Calculations on HfZrNiP in Pm with DFT (PBE) yield a mean Ni-site bond distance (CN = 2) of 2.311 angstrom.